Computed values

| Formula | System | Functional | Remark | Result |
|---|---|---|---|---|
| cleavage of the silicon–chlorine bond by aqueous F⁻ on a halogen-etched silicon surface modeled as a Si(SiH3)3–Cl cluster | 1 further explicit water, etchant at 1 mol/L, associative path | PBE0-D3(BJ)/SMD//B3LYP-D4 | this method missed its lab check; with so few waters the separated reactants lie too high, so the etchant seems too reactive | free energy of the pre-reaction complex with respect to the isolated reactants at 25 °C 26.4 kJ mol⁻¹; ΔG(INT) vs. separated reactants (adduct, 25 °C) -53.7 kJ mol⁻¹; ΔG_PC relative to isolated reactants (T = 25 °C) -60.0 kJ mol⁻¹ |
| the aqueous cleavage of the Ge-O bond of Ge(GeH3)3-OGeH3 (a cluster model of germanium's native oxide) by OH⁻ | 3 further explicit waters, etchant at 1 mol/L, associative path | PBE0-D3(BJ)/SMD//B3LYP-D4 | this method missed its lab check | free energy of the pre-reaction complex with respect to the isolated reactants at 25 °C 28.3 kJ mol⁻¹; ΔG‡(TS1) vs. separated reactants (Ge–O formation + H transfer, 25 °C) 38.4 kJ mol⁻¹; ΔG(INT) vs. separated reactants (adduct, 25 °C) 39.5 kJ mol⁻¹; ΔG_PC relative to isolated reactants (T = 25 °C) 14.1 kJ mol⁻¹ |
| reaction Sn(OH)3-OSn(OH)2CH3 + HCl (aqueous Sn–O cleavage, tin-oxo resist cluster model) | microsolvated by 3 additional H2O, c(preassociated etchant) = 1 mol/L, entering ligand first adds to the metal center | LC-ωPBE-D3(BJ)/SMD//B3LYP-D4 | this method missed its lab check; includes the metal's uptake of water; the metal may hold too few waters; forms with a further bridge, which can be much lower, were left out | free energy of the pre-reaction complex with respect to the isolated reactants at 25 °C -49.3 kJ mol⁻¹; G(TS1) − G(separated reactants) for Sn–Cl formation at 25 °C -29.1 kJ mol⁻¹; ΔG(INT) relative to isolated reactants (bond unbroken, new metal-bound group other than H₂O, T = 25 °C) -83.6 kJ mol⁻¹; ΔG of TS2 vs. separated reactants (Sn–O cleavage, 25 °C) -54.6 kJ mol⁻¹; ΔG_PC relative to isolated reactants (T = 25 °C) -78.1 kJ mol⁻¹ |
| the aqueous cleavage of the Si-Si bond of Si(OH)2-Si on an edge of a ten-atom cage cut from silicon and capped with H, as on a (100) face (a cluster model of silicon) by OH⁻ | 3 further explicit waters, etchant at 1 mol/L, associative path | r²SCAN-D4/SMD//B3LYP-D4 | this method missed its lab check | free energy of the pre-reaction complex with respect to the isolated reactants at 25 °C -29.4 kJ mol⁻¹; G(TS1) − G(separated reactants) for Si–O formation at 25 °C 33.2 kJ mol⁻¹; Gibbs free energy of the first intermediate (adduct) relative to the separated reactants at 25 °C 0.5 kJ mol⁻¹; G_rel of intermediate 2 after bond scission and attachment of a new group to the center (25 °C, reference: separated reactants) -42.7 kJ mol⁻¹; ΔG‡ for H transfer via TS3 measured from the separated reactants at 25 °C -38.6 kJ mol⁻¹; ΔG_PC relative to isolated reactants (T = 25 °C) -105.9 kJ mol⁻¹ |
| reaction of NH3 with Si(OH)F2–OSiH3 (model compound for SiO2) that cleaves the Si–O linkage in aqueous solution | explicit solvation by 3 further H2O, 1 mol dm⁻³ etchant, by an associative mechanism | LC-ωPBE-D3(BJ)/SMD//B3LYP-D4 | this method missed its lab check | free energy of the pre-reaction complex with respect to the isolated reactants at 25 °C -6.6 kJ mol⁻¹; G(TS1) − G(separated reactants) for Si–N formation at 25 °C 36.4 kJ mol⁻¹; Gibbs free energy of the first intermediate (adduct) relative to the separated reactants at 25 °C 5.1 kJ mol⁻¹; Gibbs free energy of TS2 (Si–O bond formation) relative to the separated reactants at 25 °C 39.8 kJ mol⁻¹; relative Gibbs energy of the adduct INT2 (25 °C, separated reactants as zero) 21.0 kJ mol⁻¹; ΔG(TS3, 3 H transfers) vs. separated reactants at 25 °C 50.7 kJ mol⁻¹ |
| aqueous oxidation of the Si-Si bond of Si(OSiH3)(SiH3)(OH)-SiH3 (a cluster model of silicon with oxygen) by H2O2 | 3 extra explicit H2O, [etchant] = 1 M, multistep oxidation pathway | ωB97M-V/C-PCM//B3LYP-D4 | this method missed its lab check | free energy of the pre-reaction complex with respect to the isolated reactants at 25 °C 27.2 kJ mol⁻¹; ΔG_TS1 vs. isolated reactants (Si–O bond making plus 3 H transfers, T = 25 °C) 81.3 kJ mol⁻¹; ΔG(INT) vs. separated reactants (adduct, 25 °C) 64.3 kJ mol⁻¹; Gibbs free energy of TS2 (Si–O bond formation, Si–Si and O–O bond cleavage, 3 H transfers) relative to the separated reactants at 25 °C 98.5 kJ mol⁻¹; ΔG_PC relative to isolated reactants (T = 25 °C) -528.8 kJ mol⁻¹ |
| aqueous cleavage of the Ge-F bond of [GeF5-F]²⁻ by water (helped by HF) | 1 M etchant, +3 explicit H2O, dissociative route | PBE0-D3(BJ)/SMD//B3LYP-D4 | this method missed its lab check; continuum solvation is poor at so high a charge | free energy of the pre-reaction complex with respect to the isolated reactants at 25 °C 8.2 kJ mol⁻¹; Gibbs energy of the first transition state relative to the separated reactants (Ge-F breaks and H transfer, 25 °C) 79.0 kJ/mol; relative Gibbs free energy of the intermediate at 25 °C (bond broken and not replaced, separated reactants = 0) 68.7 kJ mol⁻¹; ΔG_PC relative to isolated reactants (T = 25 °C) 23.1 kJ mol⁻¹ |
| cleavage of the Si–Si bond in the Si cluster model Si(OH)3-SiH2OH by aqueous F⁻ | explicit solvation by 3 further H2O, 1 mol dm⁻³ etchant, by an associative mechanism | ωB97M-V/C-PCM//B3LYP-D4 | this method missed its lab check | free energy of the pre-reaction complex with respect to the isolated reactants at 25 °C 0.6 kJ mol⁻¹; G(TS1) − G(separated reactants) for Si–F formation at 25 °C 24.3 kJ mol⁻¹; Gibbs free energy of the first intermediate (adduct) relative to the separated reactants at 25 °C 14.4 kJ mol⁻¹; ΔG(TS2, Si–Si cleavage) vs. separated reactants at 25 °C 44.9 kJ mol⁻¹; G_rel of intermediate 2 after bond scission and attachment of a new group to the center (25 °C, reference: separated reactants) 16.3 kJ mol⁻¹; ΔG‡ for H transfer via TS3 measured from the separated reactants at 25 °C 23.0 kJ mol⁻¹ |
| aqueous cleavage of the Si-Si bond of SiH2(OH)-SiH2BH3⁻ (a cluster model of boron-doped silicon) by water | +3 explicit H2O, pure H2O, direct, no adduct | PBE0-D3(BJ)/SMD//B3LYP-D4 | this method missed its lab check | free energy of the pre-reaction complex with respect to the isolated reactants at 25 °C 11.8 kJ mol⁻¹; ΔG(separated reactants → TS, 25 °C) for concerted Si–O formation, Si–Si cleavage and 4 H transfers 166.1 kJ mol⁻¹; ΔG_PC relative to isolated reactants (T = 25 °C) -77.1 kJ mol⁻¹ |
| the aqueous cleavage of the Si-O bond of Si(OSiH3)(OH)2-OSiH3 (a cluster model of SiO2) by H2F3⁻ | 3 further explicit waters, etchant at 1 mol/L, associative path | ωB97M-V/SMD//B3LYP-D4 | this method missed its lab check | free energy of the pre-reaction complex with respect to the isolated reactants at 25 °C 11.0 kJ mol⁻¹; G(TS1) − G(separated reactants) for Si–F formation at 25 °C 48.3 kJ mol⁻¹; ΔG(INT) vs. separated reactants (adduct, 25 °C) 30.0 kJ mol⁻¹; Gibbs free energy ΔG at 25 °C of the second transition state, involving cleavage of the Si–O bond and 2 hydrogen transfers, referenced to infinitely separated reactants 37.6 kJ mol⁻¹; ΔG_PC relative to isolated reactants (T = 25 °C) 12.8 kJ mol⁻¹ |
| reaction of HCl with MoO2(OH)–OMoO2OH (model compound for MoO3) that cleaves the Mo–O linkage in aqueous solution | microsolvated by 3 additional H2O, c(preassociated etchant) = 1 mol/L, entering ligand first adds to the metal center | ωB97M-V/C-PCM//B3LYP-D4 | this method missed its lab check; includes the metal's uptake of water; the metal may hold too few waters; forms with a further bridge, which can be much lower, were left out | free energy of the pre-reaction complex with respect to the isolated reactants at 25 °C 9.8 kJ mol⁻¹; G(TS1) − G(separated reactants) for Mo–Cl formation at 25 °C 9.7 kJ mol⁻¹; Gibbs free energy of the first intermediate (bond intact, new non-water ligand on the metal) relative to the separated reactants at 25 °C -41.2 kJ mol⁻¹; Gibbs free energy change from the isolated reactants to the second transition state (hydrogen transfer) at 25 °C 13.1 kJ mol⁻¹; Gibbs free energy change at 25 °C from the separated reactants to the second intermediate, with the bond intact and a new non-water ligand on the metal center 9.8 kJ mol⁻¹; G_rel of the 3rd TS (Mo-O bond-breaking step, T = 25 °C, zero at isolated reactants) 62.8 kJ mol⁻¹ |
| Si nitride Si-N bond cleavage by HF2⁻ (Si(NH2)2F-NHSiH3 cluster, aqueous phase) | explicit solvation by 4 further H2O, 1 mol dm⁻³ etchant, by an associative mechanism | PBE0-D3(BJ)/SMD//B3LYP-D4 | this method missed its lab check | free energy of the pre-reaction complex with respect to the isolated reactants at 25 °C 14.5 kJ mol⁻¹; ΔG‡(TS1) vs. separated reactants (Si–F formation + H transfer, 25 °C) 37.4 kJ mol⁻¹; Gibbs free energy of the first intermediate (adduct) relative to the separated reactants at 25 °C 1.7 kJ mol⁻¹; Gibbs free energy change from the isolated reactants to the second transition state (hydrogen transfer) at 25 °C 3.4 kJ mol⁻¹; relative Gibbs energy of the adduct INT2 (25 °C, separated reactants as zero) -28.3 kJ mol⁻¹; Gibbs free energy of TS3 (Si-F bond formation) relative to the separated reactants at 25 °C 25.9 kJ mol⁻¹ |